When the (100) facet of NpAsS (space group P4/nmm) (7.6 Å thick film) is calculated with LDA, the magnetic moment per atom is 1.23 μ_B/atom.
We ran OFR2 on RhPt4Cu7 (space group P-3m1) and found that its average DOS within approximately ±0.4 eV of the Fermi level is 0.567 states/eV per atom.
We ran HSE06 on the Ge_Bi defect (site 2 of 2) in SrBi2ZrO6 (space group R3) (1 of 8 replaced) and found that its lattice constant a is 6.018 Å, its length of lattice vector c is 16.04 Å and its ΔV_atom/V_atom is 3.496 %.
We ran vdW-DF on a 2D slab of Mo3S5Te (space group Cm) (2 layers thick) (remark: doubtful) and found that its ionization energy is 4.48 eV.